First-principles data

Task: estimate the r2SCAN meta-GGA result for SiO2 covered by MoRu (remark: a learned potential made the glass).
Answer: effective metal work function 4.10 eV, Φm,vac (separated metal slab) 4.23 eV and work of separation with slabs frozen at the interface geometry 1.44 J/m²

Q: What does r2SCAN+rVV10 give for CaAg(001) (Cmcm)/Mg2Ge(110) (Fm-3m), lattice match 3 (remark: this method failed a lab check: work of separation)?
A: The work of interfacial separation is 1.35 J/m².